DFT results

crystal, case, method, remark, +1/0 CTL referenced to the 4H-SiC VBM [eV]
interstitial hydrogen near the interfaces of SiO₂ on the polar basal faces of 4H-SiC, "1.5 Å into the amorphous SiO2 from interface 2, the C face, (000-1), of 4H-SiC against SiO2, bonded to 2 O at charge +1, bonded to 1 O at charge -1", r²SCAN, "one site in one model; a metastable level in HSE06; the H stays a proton, with its electrons on the stack's own atoms; the same calculation in HSE06 missed its lab check", 1.57